According to DFT (r2SCAN), a substitutional Mg impurity at the Ca site in CaNiCu4 (P-6m2) (16.7% Mg doping) has a D(E) averaged from about 0.4 eV below to about 0.4 eV above EF of 0.360 states/eV per atom. At the DFT (PBEsol) level, BaCuMnSe3 (Cmcm) shows a cell parameter a of 3.974 Å, a b of 13.47 Å and a lattice parameter c of 9.843 Å. At the DFT (PBEsol) level, the (100) surface of RhPtNi2 (I-4m2) (film thickness 7.3 Å) shows a work function Φ of 5.27 eV. According to r²SCAN+D3(BJ)+SOC, the (110) surface of Ca2Pd6Sb (C2/m) (film thickness 9.7 Å) has a work function Φ of 3.28 eV. At the MS-PBEl level, Nb3V2Ru3 (Amm2) (remark: doubtful: it includes the strain energy of another functional's geometry) shows a heat of formation of -0.29 eV/atom. According to hybrid DFT (HSE06), MgCd3SeTe3 (P3m1) has a calculated maximum bandgap in the neighbourhood of the Fermi energy of 1.407 eV and a calculated gap between the highest occupied and lowest unoccupied levels of 1.407 eV. According to hybrid DFT (HSE06), the (11-20) surface of PtCu2Al2 (P3m1) (film thickness 4.1 Å) has a work function Φ of 4.40 eV. According to PBEsol+D3(BJ), the (110) surface of In2Te (C2/m) (film thickness 12.4 Å) (remark: doubtful: it includes the strain energy of another functional's geometry) has a γ_surf of 0.65 J/m². At the hybrid DFT (HSE06) level, the (110) surface of HgZnTe2 (I-42d) (film thickness 6.7 Å) shows a calculated minimum vertical band gap of 1.943 eV. According to DFT-LDA, a neutral Mg vacancy (11-fold site) in BaMg6Zn4 (P-6m2) (periodic cell with 33 atoms) has a D(E) averaged from about 0.4 eV below to about 0.4 eV above EF of 0.442 states/eV per atom. According to DFT (r2SCAN), the (001) surface of LiLuS2 (I41/amd) (8.1 Å film) has a valence band maximum below the vacuum level of 5.25 eV. According to r²SCAN+D3(BJ), NbW2Se6 (Cm) has a heat of formation of -0.73 eV/atom. At the hybrid DFT (HSE06) level, the (001) surface of LaO3 (Cmcm) (film thickness 8.3 Å) (remark: doubtful: it includes the strain energy of another functional's geometry) shows a γ_surf of 0.36 J/m². At the DFT (r2SCAN) level, the (11-20) surface of BaMoSbO6 (P312) (8.1 Å film) shows a work function Φ of 7.14 eV. At the DFT (r2SCAN) level, Cd3In2O6 (R3m) shows a cell parameter a of 3.554 Å and a lattice parameter c of 45.15 Å. According to DFT (PBEsol), a neutral Sb vacancy in NaBa3SbO6 (R-3c) (periodic cell with 44 atoms) has a calculated maximum bandgap in the neighbourhood of the Fermi energy of 3.008 eV and a calculated gap between the highest occupied and lowest unoccupied levels of 0.000 eV.